Calculated properties

crystal & system & theory & remark & result \\
\hline
Si–N scission of a water-solvated silicon nitride cluster (Si(NHSiH3)2(NH2)-NHSiH3) by H3PO4 in combination with the H3O⁺ cation & associative mechanism, not the lowest pathway located, 3 additional explicit waters, preformed etchant complex at 1 mol/L & PBE0-D3(BJ)/SMD//B3LYP-D4 & this method missed its lab check; rough, as a constrained structure stands in for a saddle; ωB97M-V's Si-N barriers are far below those from measured etch rates & Gibbs energy barrier at 25 °C (largest rise from the reactants or any minimum reached first) 49.7 kJ/mol \\
aqueous cleavage of the Si-N bond of Si(OSi(OH)3)(OH)2-NHSiH3 (a cluster model of nitride with silica on it) by H2PO4⁻ & with 3 extra explicit water molecules and 1 M etchant, via an associative route & PBE0-D3(BJ)/SMD//B3LYP-D4 & this method missed its lab check; ωB97M-V's Si-N barriers are far below those from measured etch rates & Gibbs energy barrier at 25 °C (largest rise from the reactants or any minimum reached first) 47.2 kJ/mol; log10 of the Eyring rate per bond in s⁻¹ (25 °C, 1 mol/L of etchant) 4.5 \\
the aqueous cleavage of the Si-O bond of Si(OH)3-OB(OH)3⁻ (a cluster model of borosilicate glass) by OH⁻ with N(CH3)4⁺ & 3 further explicit waters, etchant at 1 mol/L, its parts already together, associative path & PBE0-D3(BJ)/SMD//B3LYP-D4 & this method missed its lab check & Gibbs energy barrier at 25 °C (largest rise from the reactants or any minimum reached first) 73.7 kJ/mol; log10 of the Eyring rate per bond in s⁻¹ (25 °C, 1 mol/L of preassociated etchant) -0.1 \\
Si–C bond cleavage in the low-k organosilicate cluster model Si(OH)F2–CH3 by F⁻ with NH4⁺ in aqueous solution & 3 additional explicit water molecules, 1 M preassociated etchant, associative pathway & DLPNO-CCSD(T)/CBS//B3LYP-D4 plus ωB97M-V/SMD solvation & this method missed its lab check & Gibbs energy barrier at 25 °C (largest rise from the reactants or any minimum reached first) 160.5 kJ/mol; log10 of the Eyring rate per bond in s⁻¹ (25 °C, 1 mol/L of preassociated etchant) -15.3 \\
HO2⁻ cleavage of the Si–N bond in Si(OH)3–NHSi(OH)3 (Si3N4 cluster model) in aqueous solution, without O–O bond scission & with 3 extra explicit water molecules and 1 M etchant, via an associative route & ωB97M-V/C-PCM//B3LYP-D4 & this method missed its lab check; ωB97M-V's Si-N barriers are far below those from measured etch rates & Gibbs energy barrier at 25 °C (largest rise from the reactants or any minimum reached first) 52.8 kJ/mol; log10 of the Eyring rate per bond in s⁻¹ (25 °C, 1 mol/L of etchant) 3.5 \\
aqueous oxidation of the Si-As bond of SiH2(OH)-AsH2 (a cluster model of arsenic-doped silicon) by ClO⁻ & 3 additional explicit waters, etchant concentration 1 mol L⁻¹, via a stepwise oxidation mechanism, not the lowest route located & ωB97M-V/C-PCM//B3LYP-D4 & this method missed its lab check; only the oxidant's O transfer was searched, and its Cl transfer may be much faster & Gibbs energy barrier at 25 °C (largest rise from the reactants or any minimum reached first) 42.8 kJ/mol \\
reaction of H2SO5 with SiF2-Si in aqueous solution (Si-Si bond oxidation, (100)-like edge of a Si10 cage cluster capped with H) & 3 more explicit waters, c(etchant) = 1 mol/L, etchant preassembled, oxidation in multiple steps & ωB97M-V/C-PCM//B3LYP-D4 & this method missed its lab check & Gibbs energy barrier at 25 °C (largest rise from the reactants or any minimum reached first) 111.4 kJ/mol; log10 of the Eyring rate per bond in s⁻¹ (25 °C, 1 mol/L of preassociated etchant) -6.7 \\
aqueous cleavage of the Si-O bond of Si(OSiH3)2(O⁻)-OSiH3 (a cluster model of SiO2 in an alkali) by water & 3 additional explicit water molecules, pure water, associative mechanism & ωB97M-V/C-PCM//B3LYP-D4 & this method missed its lab check & Gibbs energy barrier at 25 °C (largest rise from the reactants or any minimum reached first) 66.2 kJ/mol; log10 of the Eyring rate per bond in s⁻¹ (25 °C, in pure water) 1.2 \\